DFT-HSE06 run on Ti2GaC MAX phase in P63/mmc, no. 194, Pb substituting for Ti, sublattice concentration 1/16 finished: substitution energy = 5.38 eV